We ran MACE-MPA-0 (machine-learned potential) on the (100) surface plane of monoclinic Tl5LaTe4 (space group C2/m, no. 12) (9.9 Å thick film) and found that its E_surf is 0.06 J m⁻².